Calculated properties

Formula  Symmetry  System  Functional  Energy relative to the unstrained cell [meV/atom]  Mean in-plane stress, positive in tension [GPa]
Hf₂ZrS₃Se₃  P3m1  -1.5% biaxial strain parallel to (0001)  rev-vdW-DF2  4.474  -1.998
wurtzite InAs  P6₃mc  -2% biaxial strain parallel to (0001)  DFT (PBE)  8.187  -2.262